Computed values

Calculations on the calcium magnesium titanium oxide CaMgTi4O8 (space group Amm2, orthorhombic) with GFN1-xTB (tight binding) yield a DOS within ~0.4 eV of E_F of 0.963 states/eV per atom, a G_VRH of 79.48 GPa, a Hill Young's modulus E_H of 202.0 GPa, a frequency of the highest optical mode at Γ in the computed cell of 665.2 cm-1, a CaTi2O4–MgTi2O4 mixing energy (Cmcm endmembers as reference) of -42.38 meV per atom and a ν_H of 0.271.
With LDA, we obtain for L12 Ru3Nb (space group Pm-3m, cubic) (-2.4% (111) biaxial strain) a softest optical mode frequency at q = 0 (negative if unstable) of 146.6 cm-1.
With r²SCAN, we obtain for Zn4Cu (space group I4/mmm) a volume of 13.4 Å³ per atom.
With DD-PBE0, we obtain for ZnMgGeSe4 (space group I-4, tetragonal) a calculated band-gap energy of 2.45 eV.
With SG4, we obtain for BaCa3Se4 (space group P4/mmm) a CBM effective mass of 0.38 m₀.
Calculations on intermetallic NbW2Mo9 (space group Immm, orthorhombic) (-1.5% (010) biaxial strain) with HISS yield a DOS within ~0.4 eV of E_F of 0.380 states/eV per atom, an E_strain of 11.94 meV per atom and a mean biaxial stress (tension positive) of -8.480 GPa.
Calculations on ordered In0.2Ga0.8As0.2Sb0.8 (space group R3m, rhombohedral) with GGA-PBEsol (remark: metallic, and in good metals electrons carry most of the heat; the lattice part leaves out scattering by electrons, so may be too high) yield a softest optical mode frequency at q = 0 (negative if unstable) of 28.27 cm-1, a mean κ_lat (T = 300 K) of 8.761 W/m·K, a lattice thermal conductivity perpendicular to the c axis at 300 K of 10.10 W/m·K and a Tr(κ_L)/3 at 300 K with zero isotopic mass variance of 8.859 W/m·K.
Calculations on B2 RhAl (space group Pm-3m) (-3% biaxial strain in the (110) plane) with r2SCAN+rVV10 yield a volume of 12.7 Å³ per atom.
Calculations on rhombohedral barium bismuthate (space group R-3, rhombohedral) (uniaxial [0001] strain of +1.6%) with rMS-RPBEl yield a DOS within ~0.2 eV of E_F of 0.089 states/eV per atom, an E_strain of 1.429 meV per atom and a longitudinal stress in uniaxial tension (+) or compression (−) of 1.830 GPa.
With mBJ, we obtain for the sodium lithium indium phosphide NaLi2InP2 (space group P-3m1, trigonal) (remark: doubtful) a hole eff. mass (directional harmonic avg.) of 0.921 m₀.
With optPBE-vdW, we obtain for the magnesium thallium nitride Mg6Tl2N (space group Fm-3m, cubic) a DOS within ~0.4 eV of E_F of 0.389 states/eV per atom.
With r²SCAN, we obtain for ordered Si0.5Ge0.5 (space group C2/m, monoclinic) a mean Ge–neighbor distance (4 nearest neighbors) of 2.421 Å.
Calculations on intermetallic InSnBi (space group F-43m, cubic) with r2SCAN+rVV10+SOC (remark: doubtful) yield a DOS within ~0.4 eV of E_F of 0.412 states/eV per atom.
Calculations on Ga2S2Te (space group I41md, tetragonal) with LAK yield a calculated minimum direct band gap of 2.840 eV.
With r²SCAN, we obtain for the zirconium vanadium nitride Zr2VN3 (space group C2/m, monoclinic) a volume of 11.3 Å³ per atom.
Calculations on the rubidium scandium chloride RbSc2Cl7 (space group Cmmm, orthorhombic) with r²SCAN yield a theoretical density of 2.660 g/cm^3, a mean nearest-neighbour distance of 2.647 Å, a cell parameter a of 8.074 Å, a unit-cell parameter b of 13.12 Å, a c-axis length of 4.990 Å and an average Cl-site bond length (first coordination sphere) of 2.799 Å.